First-principles data

Task: estimate the PBE result for cubic MnFeCoIn in F4̄3m, #216.
Answer: net spin moment 1.36 μB/atom

Task: estimate the PBE result for a 2D sheet of InCr₂FeO₄Cl₄ (remark: not the ground state).
Answer: net spin moment 0.89 μB/atom

Task: estimate the PBE result for cubic AuMnSi in F4̄3m, #216.
Answer: net spin moment 1.33 μB/atom

Task: estimate the LDA result for monoclinic TiV₃O₈ in P2/m, #10 (at 5 GPa).
Answer: net spin moment 0.23 μB/atom

Q: What does PBEsol give for monoclinic Fe₃Pt₂Ni₅ in C2/m, #12 (+4.5% biaxial strain in the (001) plane)?
A: The net spin moment is 1.24 μB/atom.

Task: estimate the LDA result for magnetite (Fe₃O₄) in Fd3̄m, #227.
Answer: net spin moment 0.57 μB/atom
When it is measured, the saturation moment per atom is 0.586 μB (approximate).

Task: estimate the SCAN result for rock salt NdS (+1.2% uniaxial strain along [001]).
Answer: net spin moment 1.77 μB/atom

Q: What does LDA give for orthorhombic VWSe₄ in Cmmm, #65 (on the lattice of NbWSe4)?
A: The net spin moment is 0.09 μB/atom.

Task: estimate the PBE result for tetragonal Ni₃Cu in I4/mmm, #139 (-3% uniaxial strain along [110]).
Answer: net spin moment 0.38 μB/atom

Task: estimate the PBE result for HfVO4 in Cmmm (+1.6% uniaxial strain along [100], other dimensions held).
Answer: net spin moment 0.17 μB/atom

Q: What does r2SCAN give for V4Al6O15 in P1?
A: The net spin moment is 0.00 μB/atom.

Q: What does r2SCAN give for FeSe in Cmme (+1% biaxial strain in the (001) plane)?
A: The net spin moment is 0.00 μB/atom.